Q: What does HSE06 give for alpha-NbO$_2$ in I4$_1$/a, No. 88 (at 6 GPa) (remark: without LO-TO splitting)?
A: The highest optical phonon frequency at Γ is 859 1/cm.

Q: What does PBEsol give for rhombohedral Y$_4$HfZr$_3$O$_{14}$ (yttrium hafnium zirconium oxide) in R$\bar{3}$m, No. 166 (-3% biaxial strain in the (0001) plane)?
A: The volume is 12.4 Å³/atom.

Task: estimate the HSE06+D3 result for orthorhombic SeO$_2$ in P2$_1$2$_1$2$_1$, No. 19.
Answer: d$_{max}$ from O to its first coordination shell 1.841 Å

Q: What does GAM give for monoclinic NbNi$_5$ intermetallic in C2/m, No. 12?
A: The calculated energy gap is 0.00 eV.

Q: What does OFR2 give for hexagonal YScCTe in P6$_3$mc, No. 186?
A: The near-Fermi-level density of states (DOS, window half-width ≈ 0.2 eV) is 0.192 states/eV per atom.

Q: What does r²SCAN give for AlGaTe2 in P4/nmm (-1.5% biaxial strain in the (001) plane) (remark: doubtful: the k-mesh, or the interpolation on it, may be too coarse)?
A: The near-Fermi-level density of states (DOS, window half-width ≈ 0.2 eV) is 0.424 states/eV per atom.

Task: estimate the r²SCAN result for FeCoMn in Pnma (-1% uniaxial strain along [010]).
Answer: near-Fermi-level density of states (DOS, window half-width ≈ 0.4 eV) 1.140 states/eV per atom, strain-induced change in total energy 1.601 meV atom⁻¹ and σ$_{uniaxial}$ (tensile > 0) -5.467 GPa

Task: estimate the PBEsol result for dhcp Al in P6$_3$/mmc, No. 194 (+2.25% biaxial strain in the (0001) plane) (remark: without LO-TO splitting).
Answer: highest optical phonon frequency at Γ 327 1/cm

Task: estimate the HSE06 result for tetragonal Rb$_2$HgSnSe$_4$ (rubidium mercury tin selenide) in I$\bar{4}$2m, No. 121.
Answer: calculated energy gap 2.45 eV

Q: What does r²SCAN give for AgHgPS2O2 in C2?
A: The volume is 19.6 Å³/atom.

Task: estimate the PET-OMat-S (machine-learned potential) result for monoclinic WCo$_2$ intermetallic in C2/m, No. 12.
Answer: volume 12.2 Å³/atom

Q: What does PBEsol give for rhombohedral GaIn$_4$AsSb$_4$ in R3m, No. 160?
A: The volume is 32.3 Å³/atom.